| crystal | symmetry | observed | theory | remark | result |
|---|---|---|---|---|---|
| Cu2AgSbSe4 | I-42m, No. 121 | - | SevenNet-l3i5 (machine-learned potential) | - | lowest optical-branch frequency at the BZ center (negative for an imaginary mode) 34.96 cm⁻¹ |
| Bi2Tl2Ca | Cmcm, No. 63 | - | PET-MAD-S 1.6 (machine-learned potential) | doubtful: it relaxed to a cell whose proportions differ from the given one's by over 8% | lowest optical-branch frequency at the BZ center (negative for an imaginary mode) 15.96 cm⁻¹ |
| 21H-SiC | P3m1 | SiC (moissanite, P63mc): size of the birefringence = 0.043 (synthetic); SiC (phase not stated): electronic permittivity = 6.7 (table mostly at 300 K), refractive index = 2.64 (at 632 nm) | PBEsol | - | lowest optical-branch frequency at the BZ center (negative for an imaginary mode) 43.95 cm⁻¹; mean electronic dielectric constant ε∞ 7.167; n∞ (orientational average) 2.677; ne − no 0.042 |
| HgBiP | R3m | - | LDA | - | lowest optical-branch frequency at the BZ center (negative for an imaginary mode) 39.64 cm⁻¹ |
| Al3InN2As2 | Cmm2, No. 35 | - | PET-OMAD-S (machine-learned potential) | doubtful: it relaxed to a cell whose proportions differ from the given one's by over 8% | lowest optical-branch frequency at the BZ center (negative for an imaginary mode) 103.0 cm⁻¹ |
| NiCo2Fe9 | P4/mmm, No. 123 | - | PBEsol | - | lowest optical-branch frequency at the BZ center (negative for an imaginary mode) 153.5 cm⁻¹ |
| Cu2LuMg | Amm2, No. 38 | - | HSE06 | - | lowest optical-branch frequency at the BZ center (negative for an imaginary mode) 107.7 cm⁻¹ |
| Co4Pd3Cu | Immm | - | MACE-MPA-0 (machine-learned potential) | - | lowest optical-branch frequency at the BZ center (negative for an imaginary mode) 88.87 cm⁻¹ |
| Pb2CaB2Se6 | C2/m | - | PET-OMat-S (machine-learned potential) | - | lowest optical-branch frequency at the BZ center (negative for an imaginary mode) -54.67 cm⁻¹ |
| BeHgMgS3 | P3m1, No. 156 | - | PBEsol | - | lowest optical-branch frequency at the BZ center (negative for an imaginary mode) 14.63 cm⁻¹ |
| Al4RhCo2 | R-3m, No. 166 | - | PET-OMat-S (machine-learned potential) | - | lowest optical-branch frequency at the BZ center (negative for an imaginary mode) 154.3 cm⁻¹ |
| PdSrF6 | R-3, No. 148 | - | SevenNet-l3i5 (machine-learned potential) | - | lowest optical-branch frequency at the BZ center (negative for an imaginary mode) 92.92 cm⁻¹ |